Q: What does r²SCAN+rVV10 give for RuTe7S4O28 (P1) (remark: the magnetic order is undecided)?
A: The largest atomic moment is 1.07 μB, the magnetisation is 0.04 T and the lead of parallel spins over the best other order is 0.0 meV per magnetic atom.

Q: What does HSE06 give for Mn1 O41 Ta15 (C2, no. 5)?
A: The calculated least direct gap is 0.79 eV.

Task: estimate the r²SCAN+rVV10 result for CsK3Sn2Cl8 (P1).
Answer: volume 30.0 Å³/atom

Task: estimate the HSE06 result for Ag1 B1 S2 (I-42d, no. 122).
Answer: calculated least direct gap 3.14 eV and calculated band gap with spin-orbit coupling 2.99 eV

Q: What does r²SCAN+rVV10 give for B2 Ba1 O4 (C2/c, no. 15)?
A: The bulk modulus is 67 GPa.
Measurements on B2 Ba1 O4 (phase not stated) find a bulk modulus of 60.6 GPa.

Task: estimate the r²SCAN+rVV10 result for double hexagonal close-packed La.
Answer: bulk modulus 23 GPa
As measured, La (P63/mmc) has a bulk modulus of 24.3 GPa (300 K).

Task: estimate the r²SCAN+rVV10 result for PbHfTi2O8 (C2/c).
Answer: net moment 0.00 μB/atom

Task: estimate the BEEF-vdW, on RPBE's structures result for the (010) facet of N5 Sc4 Zr1 (Immm, no. 71).
Answer: adsorption energy of O by BEEF-vdW -0.22 eV

Q: What does r2SCAN give for NaNb9C6S6 (P-31m)?
A: The density is 5.46 g/cm³, the energy above competing phases is 29 meV/atom, the cohesive energy is 6.52 eV/atom and the states at Fermi level is 0.31 per eV per atom.

Q: What does r2SCAN give for the (101) surface of Na3TaS4 (P-421c)?
A: The ionization energy is 4.97 eV.

Q: What does r2SCAN give for the (010) facet of Ni3 Sb1 (Cmcm, no. 63) (slab: large)?
A: The adsorption energy of F by r2SCAN is 0.11 eV.

Task: estimate the HSE06 result for As1 F4 Li2 O4 Sb1 (P-1, no. 2).
Answer: calculated least direct gap 4.37 eV